Simulation summary

[r²SCAN+rVV10] yttrium magnesium antimonide Y2MgSb4 (space group P-4m2): V/N = 28.0 Å^3/atom
[r²SCAN+U] RbUPuO6 (space group C2/m): Rb 4p PDOS per atom integrated over occupied states = 6.0, DOS-weighted average of E − E_VBM over occupied Rb 4p states = -10.11 eV, U 6d PDOS per atom integrated over occupied states = 1.7, DOS-weighted average of E − E_VBM over occupied U 6d states = -3.58 eV, U 5f PDOS per atom integrated over occupied states = 2.4, DOS-weighted average of E − E_VBM over occupied U 5f states = -2.27 eV
[r2SCAN] YbNi4Tl intermetallic (space group F-43m): colour parameter L* = 80, redness (a*) = 4, CIE b* = 16, CIE 1976 a,b chroma = 17
[r2SCAN] calcium zinc germanide Ca2ZnGe3 (space group P6_3/mmc): absorption cross section per unit volume of a small sphere in water from 400 to 700 nm = 9.5 μm²/μm³, absorption cross section per unit volume of a small sphere in water from 700 to 1350 nm = 2.1 μm²/μm³